First-principles data

monoclinic Au4 Eu1 Ni2 (C2/c) by PBE+U -> heat of formation -0.2 eV atom⁻¹
MgZnSe2 (P4/mmm) by PBE -> heat of formation -0.8 eV atom⁻¹
Re1 S4 W1, 2D slab by PBEsol (remark: doubtful: it includes the strain energy of another functional's geometry) -> heat of formation -0.6 eV atom⁻¹
tetragonal Au2 Cl6 Cs1 Li1 (I-4m2) by PBEsol+D3(BJ) -> heat of formation -1.0 eV atom⁻¹
cubic PbZrO3 (Pm-3m), relaxed from Pmmm by MACE-MPA-0 (machine-learned potential) -> heat of formation -2.5 eV atom⁻¹
tetragonal Co2 Fe2 Ni1 Pd1 (P4/mmm) by AM05 (remark: doubtful: it includes the strain energy of another functional's geometry) -> heat of formation 0.1 eV atom⁻¹
MoTi3Si2Ge2 (Pmm2) by PBEsol -> heat of formation -0.5 eV atom⁻¹
TiNbO4 (Cmmm) by LDA (remark: doubtful: it includes the strain energy of another functional's geometry) -> heat of formation -3.1 eV atom⁻¹
Mo3SnS8 (P-6m2) by rVV10 (remark: doubtful: it includes the strain energy of another functional's geometry) -> heat of formation -0.7 eV atom⁻¹
tetragonal Sb2 Si1 Zn1 (P4/mmm) by PBE -> heat of formation 0.4 eV atom⁻¹
CuPtMn2 (F-43m) by WC (remark: not the ground state; doubtful: it includes the strain energy of another functional's geometry) -> heat of formation 0.0 eV atom⁻¹
cubic Mo2 Nb1 Ta1 (Fm-3m) by PBEsol -> heat of formation -0.2 eV atom⁻¹